First-principles data

Within r2SCAN meta-GGA, Ti3Ir(110) (Fm-3m) (4.4-Å-thick slab) is found to have an average distance from each atom to its closest neighbor of 2.566 Å, a z_max − z_min of the slab's atomic positions of 2.760 Å and a shortest interatomic distance of 2.488 Å.
Mo2Rh2Pt5(100) (C2/m) (12.4-Å-thick slab) was studied in r2SCAN meta-GGA, where its average distance from each atom to its closest neighbor equals 2.666 Å, its z_max − z_min of the slab's atomic positions equals 10.88 Å and its shortest interatomic distance equals 2.593 Å.